1. tin selenide (SnSe) (I4/m), (100) slab, d_slab = 11.4 Å: hybrid DFT (HSE06) avg. NN distance rNN 2.707 Å, extent of the slab's atomic coordinates along the surface normal 8.962 Å, shortest interatomic distance 2.700 Å
2. (100)-oriented HfNb₂N surface (P4/nmm), d_slab = 9.7 Å: PET-MAD-S 1.6 (machine-learned potential) γ_surf 2.63 J/m²
3. (101)-oriented Zr₂Nb₂Pd surface (I4/mmm), d_slab = 6.5 Å: DFT (PBEsol) γ_surf 2.37 J/m²
4. Be8PO7 (Cm), close pair: hybrid DFT (HSE06) computed maximum gap around the Fermi energy 3.942 eV, computed E_LUMO − E_HOMO 3.942 eV, defect–defect interaction energy (negative if attractive) -4.804 eV